First-principles data

Crystal  System  Theory  Remark  Smallest of the three pseudocubic lattice parameters [Å]  Intermediate pseudocubic lattice parameter [Å]  Largest of the three pseudocubic cell lengths [Å]
tetragonal (P42/nmc) ZrO2 with Y on 6.25% of the cation sites and H on 3.12% of the anion sites  stress-free, one quasi-random Zr30Y2O62H2 cell  DFT-HSE06  not checked against measurements  5.087  5.091  5.199
Sn:ZrO₂ in the antipolar Pbca phase, 6.25 cation% Sn  εxx = εyy = +2% referred to the polar phase's (111) plane, this phase's own lowest-energy orientation, one SQS realization, Zr₃₀Sn₂O₆₄  r2SCAN+rVV10  not checked against measurements  5.083  5.121  5.305
Hf₀.₅Zr₀.₅O₂ + 6.25 at.% Sr (cation basis), orthorhombic Pbca, antipolar, with 3.12% of O sites empty to balance the dopant charge  εxx = εyy = +2% referred to the polar phase's (001) plane, this phase's own lowest-energy orientation, one SQS realization, Hf₁₅Zr₁₅Sr₂O₆₂  DFT-PBEsol  not checked against measurements  4.948  5.141  5.371
tetragonal (P42/nmc) HfO2 with Al on 9.38% of the cation sites and P on 9.38% of the cation sites  stress-free, one quasi-random Hf26Al3P3O64 cell  r2SCAN+rVV10  not checked against measurements; the tetragonal cell is distorted, and is tetragonal only on average  5.014  5.042  5.142
Hf₀.₂₅Zr₀.₇₅O₂:Sr (6.25 cat%) in the monoclinic P21/c phase with compensating V_O on 3.12% of sites  fully relaxed Zr₂₃Hf₇Sr₂O₆₂ supercell, one special quasi-random structure  DFT-r2SCAN  not checked against measurements  5.149  5.257  5.330
tetragonal (P42/nmc) Hf0.75Zr0.25O2 with Ca on 3.12% of the cation sites and compensating vacancies on 1.56% of the O sites  stress-free, one quasi-random Hf23Zr8CaO63 cell  DFT (LDA)  not checked against measurements  5.020  5.021  5.096
ZrO₂ in the monoclinic P21/c phase, Sc substituting on 6.25% of cation sites and Cl on 3.12% of anion sites  fully relaxed Zr₃₀Sc₂O₆₂Cl₂ supercell, one special quasi-random structure  DFT-PBEsol  not checked against measurements  5.138  5.255  5.260
polar Pca2₁ phase of HfO₂ with 6.25 cat.% La and 6.25 cat.% Ta  εxx = εyy = +2% referred to the polar phase's (001) plane, this phase's own lowest-energy orientation, one SQS realization, Hf₂₈La₂Ta₂O₆₄  DFT (LDA)  not checked against measurements  4.948  5.117  5.307
Ce:HfO₂ in the antipolar Pbca phase, 12.5 cation% Ce  εxx = εyy = +2% referred to the polar phase's (111) plane, this phase's own lowest-energy orientation, one SQS realization, Hf₂₈Ce₄O₆₄  DFT-r2SCAN  not checked against measurements  5.123  5.159  5.316
tetragonal (P42/nmc) Hf₀.₅Zr₀.₅O₂:Sc,Cl with Sc at a cation-site fraction of 6.25% and Cl at an anion-site fraction of 3.12%  fully relaxed Hf₁₅Zr₁₅Sc₂O₆₂Cl₂ supercell, one special quasi-random structure  DFT (LDA)  not checked against measurements; the tetragonal cell is distorted, and is tetragonal only on average  5.063  5.081  5.155
Al-Mo co-doped Pbcn Hf₀.₅Zr₀.₅O₂ (12.5 cat.% Al, 6.25 cat.% Mo)  fully relaxed Hf₁₃Zr₁₃Al₄Mo₂O₆₄ supercell, one special quasi-random structure  r2SCAN+rVV10  not checked against measurements  4.892  5.115  5.596
polar orthorhombic (Pca21) ZrO2 with Ce on 12.5% of the cation sites  clamped to the polar phase's (001) plane at -2% biaxial strain, in its own lowest orientation, one quasi-random Zr28Ce4O64 cell  DFT-PBEsol  not checked against measurements  5.000  5.184  5.316
polar o-HfO₂ with 6.25% of the cations replaced by Er and 1.56% of the O sites left vacant as compensation  εxx = εyy = +2% referred to the polar phase's (111) plane, this phase's own lowest-energy orientation, one SQS realization, Hf₃₀Er₂O₆₃  DFT-r2SCAN  not checked against measurements  5.089  5.120  5.304
Hf₀.₅Zr₀.₅O₂ + 3.12 at.% Be (cation basis), orthorhombic Pbca, antipolar, with 1.56% of O sites empty to balance the dopant charge  εxx = εyy = 0% referred to the polar phase's (111) plane, this phase's own lowest-energy orientation, one SQS realization, Zr₁₆Hf₁₅BeO₆₃  DFT-r2SCAN  not checked against measurements  5.036  5.097  5.263
polar o-ZrO₂ with 12.5% of the cations replaced by La and 3.12% of the O sites left vacant as compensation  εxx = εyy = +2% referred to the polar phase's (001) plane, this phase's own lowest-energy orientation, one SQS realization, Zr₂₈La₄O₆₂  DFT-PBEsol  not checked against measurements; the best-oriented polar phase is strongly distorted  5.078  5.230  5.362
polar orthorhombic (Pca21) ZrO2  clamped to the polar phase's (011) plane at 0% biaxial strain, in its own lowest orientation  DFT-PBEsol  not checked against measurements  5.050  5.070  5.257